Calculated properties

| Crystal | Space group | System | Theory | Result | experiment |
|---|---|---|---|---|---|
| Pt3Ge | C2/m | (010) surface, 3.9 Å film | DFT (PBE) | computed band gap 0.00 eV | - |
| Zr2SO3 | Pmn2_1, no. 31 | - | DFT (PBEsol) | volume 11.8 Å3/atom | - |
| hexagonal Ag2O | P-3m1, no. 164 | Cd on the Ag site, substituted fraction x = 1/18 | PET-OMat-S (machine-learned potential) | energy of substitution -1.35 eV | - |
| Y2CaTe2Se2 | P2/m, no. 10 | - | r2SCAN meta-GGA | maximum zone-centre phonon frequency ω_max of the modelled cell 218.6 cm^-1; energy of mixing ΔE_mix (reference states: CaY2Te4 and CaY2Se4, both in space group P2/m) 7.166 meV atom⁻¹ | - |
| Co2Rh(11-20) surface | P-3m1, no. 164 | t_film = 6.5 Å | PET-OMat-S (machine-learned potential) | surface energy 2.32 J/m^2 | - |
| GeSnO4 | Cmmm, no. 65 | neutral Ge-site vacancy, 24-atom cell, chemical potentials of the pure elements | DFT (PBEsol) | formation enthalpy 11.79 eV | - |
| SrPtIn2 | Cmcm | (001) surface, 11.8 Å film | DFT (PBEsol) | surface energy 1.00 J/m^2 | - |
| B2 FeCo | - | - | DFT (PBE) | N(E) within ~0.2 eV of EF 0.690 states/eV per atom; Fermi velocity averaged over the Fermi surface 3.989 10⁵ m/s; spin polarization around the Fermi energy -55.36 %; maximum site-projected spin moment 2.810 Bohr magnetons | ordered moment = 3 μB (B2, for Fe, ordered alloy, approximate value, polarised neutron diffraction) |
| In5AsSb4(100) surface | I-4m2, no. 119 | t_film = 4.7 Å | DFT (PBE) | conduction band minimum below the vacuum level 4.00 eV | - |
| MoVS2Se2 | P-6m2 | neutral V vacancy, 24-atom cell | DFT-LDA | N(E) within ~0.4 eV of EF 0.456 states/eV per atom; total spin magnetic moment of the cell 0.000 Bohr magnetons; maximum site-projected spin moment 0.000 Bohr magnetons | - |
| Nb4LiNa3N8 | R-3m, no. 166 | - | MACE-MPA-0 (machine-learned potential) | second-order elastic constant C44 36.35 GPa; maximum zone-centre phonon frequency ω_max of the modelled cell 624.0 cm^-1; Poisson's ratio (Voigt–Reuss–Hill average) 0.262; longitudinal sound velocity vl (polycrystalline) 6.899 km s⁻¹; shear sound speed (polycrystalline) 3.917 km s⁻¹; θD^el 565.8 K | - |
| SnSiO4(100) surface | I-4, no. 82 | t_film = 5.3 Å | DFT (PBE) | surface energy 0.57 J/m^2 | - |